Task: estimate the optB88-vdW result for a neutral hafnium vacancy defect (Vac<sub>Hf</sub>) in FeB-type hafnium monosilicide (Pnma) (32-atom cell, Hf-rich) (remark: doubtful: it includes the strain energy of another functional's geometry).
Answer: defect formation enthalpy ΔH<sub>f</sub> 3.2 eV

Task: estimate the PET-OMat-S (machine-learned potential) result for a neutral Al vacancy (site 1 of 3) in BaSrAl8 (C2/m) (30-atom cell, from the pure elements).
Answer: defect formation enthalpy ΔH<sub>f</sub> 1.0 eV